Computed values

0.25 ML O(fcc)/Ir(111)-(2×2), Zn atom (in CH3Zn; bonded to C, and to 3 Ir of the surface) of reacted ZnMe2 (split into CH3Zn (on Ir) and CH3 (on Ir)), surface coverage 0.98 nm⁻² | PBEsol ΔSCF on r2SCAN+rVV10 geometries (remark: not checked against measurements; other products may be lower) | core-level Zn 2p3/2 binding-energy shift (relative to Zn bonded to 2 C in gaseous ZnMe2, after adding the adsorbate-free surface's work function) -2.01 eV
SiF3CH3 adsorbate on the Ni/Si-terminated NiSi(111) facet | detailed balance with unit sticking on rev-vdW-DF2 (remark: this method missed its lab check on binding energies) | log10 k_des (s⁻¹) at 200 °C 12.6 | log10 k_des (s⁻¹) at 300 °C 13.0 | log10 k_des (s⁻¹) at 400 °C 13.3